First-principles data

amorphous In-Ga-Zn oxide (In:Ga:Zn = 2:1:1), In atom (bonded to 6 O; 3.43 Å from the defect) at an O vacancy holding two H (charge 0; as two H on metals; the missing O was bonded to 1 In, 1 Ga and 2 Zn; nearest metals In at 1.9 Å, Ga at 2.0 Å, Zn at 2.1 Å, Zn at 2.2 Å and Zn at 3.6 Å) | r2SCAN meta-GGA (remark: such values missed their lab check, which had only other elements; a learned potential made the glass) | ¹¹⁵In C_Q: -145 MHz | EFG tensor asymmetry: 0.70
a-InGaZnO (In:Ga:Zn = 4:2:3), In atom (bonded to 6 O; to 5 O without the defect; 4.00 Å from the defect) at an O vacancy holding two H (charge 0; as two H on metals; the missing O was bonded to 3 In; nearest metals In at 2.0 Å, In at 2.2 Å, In at 2.3 Å, Ga at 3.0 Å and Zn at 3.1 Å) | HSE06 on r2SCAN geometries (remark: such values missed their lab check, which had only other elements; a learned potential made the glass) | ¹¹⁵In C_Q: -298 MHz
amorphous InGaZnO4 of low density (5.24 g/cm³), In atom (bonded to 5 O at 2.06 to 2.15 Å), defect-free, quenched sample 1 | r2SCAN with semicore states (remark: such values missed their lab check, which had only other elements; a learned potential made the glass) | ¹¹⁵In C_Q: 243 MHz
a-InGaZnO (In:Ga:Zn = 3:1:2), In atom (with a share of the trapped electrons; neighbours O at 2.11, 2.13 and 2.17 Å; nearest metal In at 2.80 Å; 3.19 Å from the defect) at an O vacancy holding one H (charge -1; as H on metal; the missing O was bonded to 1 In, 1 Ga and 2 Zn; nearest metals Zn at 1.9 Å, Ga at 1.9 Å, Zn at 2.4 Å, In at 3.2 Å and Ga at 3.4 Å) | HSE06 on r2SCAN geometries (remark: such values missed their lab check, which had only other elements; a learned potential made the glass; it may ionize in a larger cell; metals trap two of the electrons, and in HSE06 such forms are almost never as stable as charge +1) | ¹¹⁵In C_Q: 371 MHz | EFG tensor asymmetry: 0.19
amorphous indium-gallium oxide (1:1 In:Ga), In atom (bonded to 5 O at 2.02 to 2.25 Å), sample 2, generated by quenching, no defect introduced | LAK on r2SCAN geometries (remark: such values missed their lab check, which had only other elements; a learned potential made the glass; the sign means little, as η is near 1) | ¹¹⁵In C_Q: 331 MHz
amorphous In-Ga-Zn oxide (In:Ga:Zn = 1:1:2), In atom (bonded to 5 O; 3.16 Å from the defect) at an O vacancy (charge 0; the missing O was bonded to 2 In and 2 Zn; nearest metals Zn at 1.7 Å, In at 2.0 Å, In at 2.1 Å, Zn at 2.4 Å and In at 3.2 Å) | HSE06 on r2SCAN geometries (remark: such values missed their lab check, which had only other elements; a learned potential made the glass) | ¹¹⁵In C_Q: -124 MHz
amorphous indium-zinc oxide (5:1 In:Zn), In atom (bonded to 5 O; to 4 O without the defect; 3.89 Å from the defect) at an O vacancy (charge 0; the missing O was bonded to 4 In; nearest metals In at 1.8 Å, In at 2.0 Å, In at 2.8 Å, In at 2.8 Å and In at 3.7 Å) | LAK on r2SCAN geometries (remark: such values missed their lab check, which had only other elements; a learned potential made the glass; the structure isn't a minimum in HSE06; it may ionize in a larger cell; includes a lasting rearrangement of the glass) | ¹¹⁵In C_Q: 121 MHz
amorphous In-Ga-Zn oxide (In:Ga:Zn = 1:1:4), In atom (bonded to 4 O; to 5 O without the defect; 3.71 Å from the defect) at an O vacancy (charge +2; the missing O was bonded to 4 Zn; nearest metals Zn at 2.0 Å, Zn at 2.1 Å, Zn at 2.2 Å, Zn at 2.8 Å and Zn at 3.3 Å) | HSE06 on r2SCAN geometries (remark: such values missed their lab check, which had only other elements; a learned potential made the glass; the sign means little, as η is near 1) | ¹¹⁵In C_Q: 237 MHz
a-InGaZnO (In:Ga:Zn = 10:1:1), In atom (bonded to 5 O and 1 H; to 5 O without the defect; 1.98 Å from the defect) at interstitial H (charge -1; as H on metal; nearest metals In at 1.9 Å, In at 2.0 Å, Ga at 2.8 Å, Ga at 3.0 Å and In at 3.1 Å) | LAK on r2SCAN geometries (remark: such values missed their lab check, which had only other elements; a learned potential made the glass; usually not the lowest form at this charge) | ¹¹⁵In C_Q: 169 MHz
a-InGaZnO (In:Ga:Zn = 4:1:1), In atom (bonded to 6 O; 2.84 Å from the defect) at interstitial H (charge -1; as a hydroxyl; nearest metals Zn at 2.5 Å, In at 2.8 Å, In at 2.8 Å, Ga at 3.0 Å and Ga at 3.1 Å) | HSE06 on r2SCAN geometries (remark: such values missed their lab check, which had only other elements; a learned potential made the glass; it may ionize in a larger cell; metals trap two of the electrons, and in HSE06 such forms are almost never as stable as charge +1) | ¹¹⁵In C_Q: 292 MHz
a-InGaZnO (In:Ga:Zn = 5:1:3), In atom (with a share of the trapped electrons; neighbours O at 2.11, 2.23, 2.27 and 2.43 Å; nearest metal In at 2.82 Å; 4.17 Å from the defect) at interstitial H (charge -1; as a hydroxyl; nearest metals In at 2.4 Å, In at 2.6 Å, In at 2.6 Å, Ga at 2.7 Å and In at 3.0 Å) | HSE06 on r2SCAN geometries (remark: such values missed their lab check, which had only other elements; a learned potential made the glass; the structure isn't a minimum in HSE06; it may ionize in a larger cell; metals trap two of the electrons, and in HSE06 such forms are almost never as stable as charge +1) | ¹¹⁵In C_Q: -320 MHz | EFG tensor asymmetry: 0.18
a-InGaZnO (In:Ga:Zn = 2:2:1), In atom (bonded to 5 O; 3.27 Å from the defect) at interstitial H (charge -1; as a hydroxyl; nearest metals Zn at 2.5 Å, In at 2.7 Å, Zn at 2.7 Å, In at 3.0 Å and Ga at 3.1 Å) | r2SCAN meta-GGA (remark: such values missed their lab check, which had only other elements; a learned potential made the glass; metals trap two of the electrons, and in HSE06 such forms are almost never as stable as charge +1) | ¹¹⁵In C_Q: 127 MHz | EFG tensor asymmetry: 0.48
amorphous indium-gallium oxide (2:1 In:Ga), In atom (bonded to 6 O; 2.92 Å from the defect) at interstitial H (charge -1; as H on metal; nearest metals Ga at 1.5 Å, Ga at 2.6 Å, Ga at 2.9 Å, In at 2.9 Å and In at 3.3 Å) | HSE06 on r2SCAN geometries (remark: such values missed their lab check, which had only other elements; a learned potential made the glass; usually not the lowest form at this charge; includes a lasting rearrangement of the glass) | ¹¹⁵In C_Q: -322 MHz
amorphous indium-gallium oxide (3:1 In:Ga), In atom (bonded to 5 O; 3.86 Å from the defect) at an O vacancy (charge +2; the missing O was bonded to 4 In; nearest metals In at 2.4 Å, In at 2.5 Å, In at 2.6 Å, In at 3.1 Å and In at 3.2 Å) | LAK on r2SCAN geometries (remark: such values missed their lab check, which had only other elements; a learned potential made the glass; includes a lasting rearrangement of the glass) | ¹¹⁵In C_Q: 255 MHz
a-InGaZnO (In:Ga:Zn = 3:2:1), In atom (with a share of the trapped electrons; neighbours O at 2.03, 2.22, 2.24 and 2.27 Å; nearest metal Ga at 2.69 Å; 1.77 Å from the defect) at an O vacancy (charge 0; the missing O was bonded to 3 In and 1 Ga; nearest metals Ga at 1.4 Å, In at 1.8 Å, In at 2.3 Å, In at 2.9 Å and Ga at 3.7 Å) | r2SCAN meta-GGA (remark: such values missed their lab check, which had only other elements; a learned potential made the glass; the structure isn't a minimum in HSE06; the sign means little, as η is near 1) | ¹¹⁵In C_Q: 166 MHz | EFG tensor asymmetry: 0.91
a-InGaZnO (In:Ga:Zn = 5:1:6), In atom (bonded to 5 O at 2.08 to 2.22 Å), sample 2, generated by quenching, no defect introduced | r2SCAN with semicore states (remark: such values missed their lab check, which had only other elements; a learned potential made the glass) | ¹¹⁵In C_Q: -193 MHz
amorphous indium-zinc oxide (1:2 In:Zn), In atom (bonded to 6 O at 2.09 to 2.49 Å), sample 2, generated by quenching, no defect introduced | LAK on r2SCAN geometries (remark: such values missed their lab check, which had only other elements; a learned potential made the glass; the sign means little, as η is near 1) | ¹¹⁵In C_Q: -153 MHz
a-InGaZnO (In:Ga:Zn = 3:1:1), In atom (bonded to 5 O; 2.23 Å from the defect) at an O vacancy (charge +2; the missing O was bonded to 3 In; nearest metals In at 2.2 Å, In at 2.2 Å, In at 2.7 Å, In at 3.4 Å and In at 3.6 Å) | r2SCAN meta-GGA (remark: such values missed their lab check, which had only other elements; a learned potential made the glass; includes a lasting rearrangement of the glass; the sign means little, as η is near 1) | ¹¹⁵In C_Q: -243 MHz | EFG tensor asymmetry: 0.93
a-InGaZnO (In:Ga:Zn = 2:1:2), In atom (bonded to 6 O at 2.08 to 2.31 Å), sample 3, generated by quenching, no defect introduced | r2SCAN with semicore states (remark: such values missed their lab check, which had only other elements; a learned potential made the glass) | ¹¹⁵In C_Q: 134 MHz